Calculated properties

## ordered Sb<sub>2</sub>Se<sub>0.75</sub>S<sub>2.25</sub> (P-1), Sb vacancy, site 2i at 0.14 0.82 0.53, in the growth that favours it most
r2SCAN+rVV10 with HSE06 band edges results
formation energy with the Fermi level at midgap: 0.59 eV

## beta-germanium(IV) selenide (P2<sub>1</sub>/c), Ge self-interstitial, in the growth that favours it most
r2SCAN+rVV10 with HSE06 band edges results
remark: further charges may be stable
charge-state +2 formation energy (E<sub>F</sub> at the VB maximum): -0.75 eV
charge-state +1 formation energy (E<sub>F</sub> at the VB maximum): 0.48 eV
charge-state 0 formation energy (E<sub>F</sub> at the VB maximum): 1.39 eV

## YMnRuGe<sub>2</sub> (I-4m2), (101) facet, half a layer of Y termination above Mn
r2SCAN results
work function Φ: 3.45 eV

## perovskite strontium hafnium sulfide, Sr vacancy
HSE06 results
charge-state transition level (+2/-2) referenced to the VBM: 0.92 eV
charge-state transition level (+2/-2) under the CBM: 1.40 eV

## Ba<sub>3</sub>Mg<sub>7</sub>In<sub>4</sub> (C2/m), (001) facet, half a layer of Mg termination above Mg and Mg
r2SCAN results
scalar surface stress ½ Tr f (positive if tensile): 0.5 N/m

## BaCu(SeO3)2 (C2/c), (010) surface, ending in half a plane of O over half a plane of O and 2 O
r2SCAN results
surface energy σ: 0.50 J m-2

## Ca<sub>3</sub>Mg<sub>3</sub>In<sub>2</sub>Ga (P-62m), (10-10) facet, Ca termination above In
r2SCAN results
scalar surface stress ½ Tr f (positive if tensile): 0.4 N/m

## ordered CdTe<sub>0.5</sub>Se<sub>0.5</sub> (P3m1)
r2SCAN+rVV10 results
distance between the nearest cadmium and selenium atoms: 2.64 Å
distance between the nearest cadmium and tellurium atoms: 2.78 Å

## Cd<sub>2</sub>P<sub>6</sub>O<sub>17</sub> (P2<sub>1</sub>/c), O vacancy, site 2a at 0 0 0
HSE06 results
remark: further charges may be stable; By its imaginary polar vibration the perfect crystal would distort at 0 K, and these numbers are for the undistorted form
charge-state transition level (+2/0) referenced to the VBM: 2.82 eV
charge-state transition level (+2/0) under the CBM: 3.63 eV

## ordered Mg<sub>0.5</sub>Zn<sub>0.5</sub>Se (R3m), Mg vacancy
HSE06 results
remark: further charges may be stable
charge-state transition level (+2/0) referenced to the VBM: 0.68 eV
charge-state transition level (+2/0) under the CBM: 2.08 eV
charge-state transition level (0/-1) referenced to the VBM: 1.09 eV
charge-state transition level (0/-1) under the CBM: 1.67 eV
charge-state transition level (-1/-2) referenced to the VBM: 1.21 eV
charge-state transition level (-1/-2) under the CBM: 1.56 eV

## ZnSnP14 (Pnma), O on P's site, site 8d at 0.14 0.05 0.12
r2SCAN with HSE06 band edges results
charge-state transition level (+1/-1) referenced to the VBM: 1.19 eV
charge-state transition level (+1/-1) under the CBM: 0.70 eV

## TaOI<sub>2</sub> (C2/m), Cl incorporated on the O sublattice
r2SCAN+rVV10 with HSE06 band edges results
N<sub>unpaired</sub> (q = +1): 0.00
N<sub>unpaired</sub> (q = 0): 1

## tetragonal moly disilicide, interstitial Si (Si<sub>i</sub>) diffusion, path: the easiest
r2SCAN on a learned potential's paths results
E<sub>mig</sub>: 0.36 eV

## Cd4Te3S (Pmn21), (100) surface, ending in Cd2TeS over Cd, from the bulk band edges
r2SCAN+rVV10 results
VBM depth below vacuum: 5.57 eV

## Mg<sub>2</sub>VO<sub>4</sub> (I4<sub>1</sub>/amd), (110) facet, half a layer of Mg<sub>2</sub>O<sub>4</sub> termination above V, from the bulk band edges
HSE06 results
VBM depth below vacuum: 5.83 eV

## Be2SnSiAs4 (I-4), Al on Sn's site, in the growth that favours it most
r2SCAN with HSE06 band edges results
charge-state 0 formation energy (E<sub>F</sub> at the VB maximum): 0.47 eV
charge-state -1 formation energy (E<sub>F</sub> at the VB maximum): 0.50 eV